Calculated properties

[binary-encounter-Bethe (BEB) theory on G0W0 levels//ωB97X-D3(BJ)] gaseous BEt3, name: triethylborane (remark: not checked against measurements): total electron-impact ionization cross section at 12 eV = 0.364 Å², total electron-impact ionization cross section at 15 eV = 2.35 Å², total electron-impact ionization cross section at 20 eV = 7.23 Å², total electron-impact ionization cross section at 30 eV = 14.2 Å², total electron-impact ionization cross section at 50 eV = 19.6 Å², total electron-impact ionization cross section at 70 eV = 20.6 Å²
[DD-PBE0 on HSE06 geometries] wurtzite aluminum nitride [P63mc, hexagonal], Mg-Mg pair (Mg_Al–Mg_Al), charge +1, spin 3/2, about C1 symmetry, nucleus: Mg with 4 N at 1.97 to 2.12 Å, part of the defect, 2.09 Å from the atom with the most spin: quadrupole coupling eQVzz/h of ²⁵Mg = -17.5 MHz, net spin on the atom (in its Voronoi cell) = 0.045 electrons
[ωB97M-V with measured sublimation enthalpies] reaction Ni(dmap)2(g) + CH3CH(CH3)OH(g) → Ni(s) + CH3C(CH3)O(g) + 2 HCN(g) + 2 CO(g) + 6 CH4(g), dmap: 1-dimethylamino-2-propoxide (remark: this method missed its lab check): reaction enthalpy at 298 K = 1.07 eV
[optB86b-vdW] bilayer of WSiGeN4 (N-Si-N-W-N-Ge-N from the bottom) on WSi2N4 sliding from AbBcBbA BaAcAaB to AbBcBbA CbBaBbC stacking, stacking listed bottom to top, anions in uppercase, layers strained to a common in-plane lattice constant (remark: not checked against measurements; this method probably binds layers somewhat too strongly): interlayer binding energy (in AbBcBbA BaAcAaB stacking) = 30.27 meV/Å², sliding barrier (out of AbBcBbA BaAcAaB stacking) = 44.01 meV per unit cell, sliding barrier per area (out of AbBcBbA BaAcAaB stacking) = 5.912 meV/Å², sliding barrier (out of AbBcBbA CbBaBbC stacking) = 0.56 meV per unit cell
[r2SCAN+rVV10] P21/c monoclinic phase of Hf0.75Zr0.25O2 with Si dopants occupying 6.25% of cation sites, unstressed, disorder represented by a single Hf23Zr7Si2O64 quasirandom cell: mean static permittivity (at fixed strain) = 17.5, lowest principal static permittivity (at fixed strain) = 15.0, middle principal static permittivity (at fixed strain) = 17.7, highest principal static permittivity (at fixed strain) = 19.8
[PBEsol on HSE06 geometries] A-lanthanum(III) oxide, Zr-F pair (Zr_La–F_O), charge -1, spin 1/2, on the O site with 6 La at a mean 2.73 Å, about C1 symmetry, nucleus: La with 7 O at 2.31 to 2.78 Å, 6.68 Å from the atom with the most spin (remark: the cell is far too small for this state): net spin on the atom (in its Voronoi cell) = 0.006 electrons
[ωB97M-V/SMD//B3LYP-D4] Sn-O bond breaking by acid hydrolysis (H3O⁺, aqueous) in the Sn(OH)-OSnOH cluster model of SnO, 3 additional explicit water molecules, 1 M etchant, hydrolysis (remark: this method missed its lab check; no saddle was found, so a constrained structure stands in for it; includes the metal's uptake of water; the metal may hold too few waters; forms with a further bridge, which can be much lower, were left out): Gibbs energy of the transition state relative to the separated reactants (Sn-O forms and Sn-O breaks, 25 °C) = -71.4 kJ/mol
[rev-vdW-DF2 on r2SCAN+rVV10 geometries] single Cl atom on free-standing nanoporous graphene (one hexagon of six C atoms removed, 6 pore-edge atoms substituted by N) (remark: barely checked against measurements): energy relative to an adatom on the pristine sheet (at its deepest site) = 0.36 eV
[HSE] GaAl3P4 [P-43m, cubic], Si replacing Al (Si_Al), ordered alloy, chemical potentials referenced to the elemental phases (remark: not checked against measurements): formation energy with Fermi level in mid gap = 1.06 eV, most stable charge with Fermi level in mid gap = 1 e, formation energy with Fermi level at valence band top (charge +1) = -0.09 eV
[rev-vdW-DF2//r2SCAN+rVV10] GeO2(110) (rutile, initially clean) following 1:2 O-to-Cl exchange of 2.8 O/nm², periodic surface cell, 1.07 nm² in area (remark: sensitive to the slab's thickness): shift of the vacuum level from the unmodified surface (against the potential deep in the slab) = 0.00 eV
[r2SCAN+rVV10] bare Ir(111) surface, band of the C-C stretch of CH bonded to two C and Ru (mixed with the C-C stretch of CH2 bonded to two C; bend of CH bonded to two C and Ru; the higher in wavenumber of 2 such; 2 modes per cell) at the reacting site after the step Ru(EtCp)2 → C14H17Ru* + H* (Ru(EtCp)2 dissociates at a C-H bond of an ethyl's CH3), computational cell 1.0 nm² in area (remark: not checked against measurements; the product may have lower forms): infrared intensity (per cell, field normal to the surface) = 3.7 km/mol
[r²SCAN] amorphous 1:1:4 indium-gallium-zinc oxide, O atom (bonded to 4 Zn; 3.11 Å from the defect) at an O vacancy with one H 3.4 Å away (charge -1; as H on metal; the missing O was bonded to 1 Ga and 2 Zn; the metals nearest to the vacant site are Zn at 1.6 Å, Zn at 1.7 Å, Zn at 2.1 Å, Zn at 2.2 Å and Zn at 3.3 Å) (remark: not checked against measurements; a learned potential made the glass; it may ionize in a larger cell; metals trap two of the electrons, and in HSE06 such forms are almost never as stable as charge +1; includes a lasting rearrangement of the glass; without the cell's charged background, about 0.2 eV higher per unit of positive charge; with the core hole its sign may differ): initial-state O 1s binding-energy shift (relative to its element's mean in the defect-free film) = 0.27 eV, initial-state O 1s binding-energy shift (relative to the same atom without the defect) = -0.14 eV